Calculated properties

ordered Mg₄Ta₁.₅Nb₀.₅O₉ in P3 by MACE-MPA-0 (machine-learned potential) → Mg₄Ta₂O₉–Mg₄Nb₂O₉ mixing energy (P3̄c1 endmembers as reference) -0.256 meV/atom